Simulation summary

film of CaTi2O4(001) [Cmcm] on Cu(111) [Fm-3m]; r2SCAN+rVV10; work of separation: 1.80 J/m²; shortest distance across: 2.82 Å; contact potential: -2.09 eV
film of Zn2PN3(100) [Cmc2_1] on HfO2(011) [Pbca], lattice match 2; r2SCAN+rVV10; work of separation: 1.60 J/m²; shortest distance across: 1.95 Å; interface dipole: 0.598 eV
film of PdCoO2(01-12) [R-3m] on Rb2Se3(110) [Cmc2_1]; r2SCAN+rVV10 (remark: this method failed a lab check: work of separation); work of separation: 0.630 J/m²
film of ZnSnP2(110) [I-42d] on Sb2Se3(100) [Pnma]; r2SCAN+rVV10; work of separation: 0.533 J/m²; shortest distance across: 2.29 Å; interface dipole: 0.423 eV
Im-3m Na(100) on Pm-3m Ti3InN(100); r2SCAN+rVV10; work of separation: 0.929 J/m²; shortest distance across: 3.24 Å; contact potential: -1.66 eV
film of AgBr(111) [Fm-3m] on AgYTe2(101) [P-42_1m]; r2SCAN+rVV10; work of separation: 1.15 J/m²; shortest distance across: 2.70 Å; interface dipole: 0.444 eV
film of CuCl(110) [F-43m] on AgLaOS(001) [P4/nmm]; r2SCAN+rVV10; work of separation: 0.550 J/m²; shortest distance across: 2.16 Å; interface dipole: -0.697 eV
P-3m1 MgBr2(0001) on Pmc21 InGaN2(010) [wurtzite (10-10)]; r2SCAN+rVV10; work of separation: 0.327 J/m²; shortest distance across: 3.43 Å; interface dipole: -0.455 eV
Pd(111) on a TiO2-ended cubic perovskite-type BaTiO3(001) substrate; r2SCAN+rVV10 (remark: this method failed a lab check: a work of adhesion's change between two substrates); work of separation: 1.49 J/m²; work of adhesion (at most twice the metal's surface energy): 1.49 J/m²; contact angle: 102 degrees
P4/mmm CoPt(101) on P63/mmc SrAgP(10-10); r2SCAN+rVV10 (remark: this method failed a lab check: work of separation); work of separation: 1.60 J/m²
film of Co2MnAl(111) [Fm-3m] on Ta3AlC2(0001) [P6_3/mmc]; r2SCAN+rVV10; work of separation: 4.70 J/m²; shortest distance across: 2.33 Å; contact potential: 0.0730 eV
film of PrMg(110) [Pm-3m] on Ca3GeO(121) [Imma]; r2SCAN+rVV10 (remark: this method failed a lab check: work of separation); work of separation: 1.05 J/m²
film of SrTiO3(100) [Pm-3m] on SrHfO3(010) [Pnma]; r2SCAN+rVV10; work of separation: 3.05 J/m²; shortest distance across: 1.92 Å; interface dipole: 2.21 eV
P-6m2 WC(10-10) on Ia-3 Lu2O3(110); r2SCAN+rVV10 (remark: this method failed a lab check: work of separation); work of separation: 1.50 J/m²
Fm-3m Au(110) on Fm-3m SrF2(110), fit 4; r2SCAN+rVV10 (remark: this method failed a lab check: work of separation); work of separation: 0.477 J/m²
film of Cu(110) [Fm-3m] on ScTe(10-10) [P6_3/mmc]; r2SCAN+rVV10; work of separation: 0.996 J/m²; shortest distance across: 2.50 Å; contact potential: 0.944 eV